DFT results

compound & space group & case & functional & result \\
\hline
GaSb & - & under biaxial strain of +3% in the (001) plane & PW91 & E(ε) − E(0) 11.51 meV per atom; avg. in-plane stress (+ = tension) 2.095 GPa \\
tetragonal ordered Ga₀.₅Al₀.₅P & P4̄m2, #115 & under biaxial strain of +2% in the (001) plane & revPBE & E(ε) − E(0) 6.462 meV per atom; avg. in-plane stress (+ = tension) 2.399 GPa \\
rhombohedral In₂Ga₂AlN₅ & R3m, #160 & uniaxial ε_[112̄0] = +3%, ε⊥ = 0 & PET-OMat-S (machine-learned potential) & E(ε) − E(0) 7.874 meV per atom; σ_uniaxial (tensile > 0) 7.982 GPa \\
orthorhombic Ca₂AgSn & Amm2, #38 & under biaxial strain of +1.2% in the (100) plane & DFT (PBEsol) & E(ε) − E(0) 1.331 meV per atom; avg. in-plane stress (+ = tension) 0.820 GPa \\
tetragonal ordered InP₀.₅As₀.₅ & P4̄m2, #115 & under biaxial strain of -3% in the (001) plane & GFN1-xTB (tight binding) & E(ε) − E(0) 10.03 meV per atom; avg. in-plane stress (+ = tension) -1.994 GPa \\
rhombohedral Sb₂Te₃ & R3̄m, #166 & +3% strain applied along the [112̄0] axis & PET-OMat-S+D3(BJ) (machine-learned potential) & E(ε) − E(0) 2.514 meV per atom; σ_uniaxial (tensile > 0) 0.792 GPa \\
Cd3ZnS2Se2 & Pm & -1.2% biaxial strain in the (001) plane & SevenNet-0 (machine-learned potential) & E(ε) − E(0) 1.900 meV per atom; avg. in-plane stress (+ = tension) -0.977 GPa \\
cubic AlN & Fm3̄m, #225 & under biaxial strain of +0.8% in the (111) plane & PBE+D4 & E(ε) − E(0) 2.381 meV per atom; avg. in-plane stress (+ = tension) 5.670 GPa \\
MgGeN2 & R-3m & +1.6% uniaxial strain along [0001], other dimensions held & DFT (PBE) & E(ε) − E(0) 3.028 meV per atom; σ_uniaxial (tensile > 0) 6.447 GPa \\
orthorhombic GeS & Pnma, #62 & +3% (100) biaxial strain, out-of-plane dimension fixed & DFT-LDA & E(ε) − E(0) 12.93 meV per atom; avg. in-plane stress (+ = tension) 3.318 GPa \\
orthorhombic ordered Ge₀.₈Si₀.₂ & Imma, #74 & under biaxial strain of -1.5% in the (010) plane & Tersoff (force field) & E(ε) − E(0) 5.862 meV per atom; avg. in-plane stress (+ = tension) -2.908 GPa \\
rhombohedral In₄AlP₃As₂ & R3m, #160 & under biaxial strain of -0.8% in the (0001) plane & MACE-MPA-0 (machine-learned potential) & E(ε) − E(0) 1.407 meV per atom; avg. in-plane stress (+ = tension) -1.068 GPa \\
orthorhombic ordered W₀.₅Mo₀.₅ & Cmmm, #65 & +1.5% strain applied along the [001] axis & MACE-MPA-0 (machine-learned potential) & E(ε) − E(0) 3.613 meV per atom; σ_uniaxial (tensile > 0) 4.836 GPa \\
hexagonal Nb₅N₆ & P6₃/mcm, #193 & under biaxial strain of +2% in the (112̄0) plane & DFT (PBEsol) & E(ε) − E(0) 14.98 meV per atom; avg. in-plane stress (+ = tension) 10.96 GPa \\
orthorhombic Pb₂LaNbO₆ & Pmm2, #25 & -3% strain applied along the [001] axis & DFT (PBE) & E(ε) − E(0) 1.748 meV per atom; σ_uniaxial (tensile > 0) -0.998 GPa \\
low quartz (SiO₂) & - & under biaxial strain of +2% in the (0001) plane & Vashishta (force field) & E(ε) − E(0) 2.274 meV per atom; avg. in-plane stress (+ = tension) 1.383 GPa \\
monoclinic MnHgSe₂ & Cm, #8 & +3% strain applied along the [001] axis & SevenNet-0+D3(BJ) (machine-learned potential) & E(ε) − E(0) 2.081 meV per atom; σ_uniaxial (tensile > 0) 0.866 GPa \\
orthorhombic ZrPdSi₂ & Pmn2₁, #31 & +2% strain applied along the [001] axis & PET-MAD-S 1.6 (machine-learned potential) & E(ε) − E(0) 3.724 meV per atom; σ_uniaxial (tensile > 0) 3.800 GPa \\
hexagonal Zr₃O & P6₃22, #182 & under biaxial strain of +0.5% in the (101̄0) plane & MACE-MPA-0 (machine-learned potential) & E(ε) − E(0) 0.627 meV per atom; avg. in-plane stress (+ = tension) 1.091 GPa \\
trigonal BaMg₂Bi₂ & P3̄m1, #164 & under biaxial strain of -3% in the (0001) plane & DFT (PBE) & E(ε) − E(0) 14.77 meV per atom; avg. in-plane stress (+ = tension) -2.303 GPa \\
trigonal GeSi₂ & P3̄m1, #164 & under biaxial strain of +1% in the (0001) plane & SevenNet-0 (machine-learned potential) & E(ε) − E(0) 1.928 meV per atom; avg. in-plane stress (+ = tension) 1.424 GPa \\
tetragonal BaCu₂O₂ & I4₁/amd, #141 & under biaxial strain of -3% in the (100) plane & CHGNet 0.3.0 (machine-learned potential) & E(ε) − E(0) 13.08 meV per atom; avg. in-plane stress (+ = tension) -4.242 GPa \\
CaH₄ZnO₄ & - & nanosheet, -1% in-plane biaxial strain & rev-vdW-DF2 & E(ε) − E(0) 0.900 meV per atom; mean normal membrane stress (tension positive) -0.729 N/m \\
monoclinic SnMgO₂ & P2₁/m, #11 & under biaxial strain of -1.5% in the (001) plane & PBE+D3(BJ) & E(ε) − E(0) 1.285 meV per atom; avg. in-plane stress (+ = tension) -0.959 GPa \\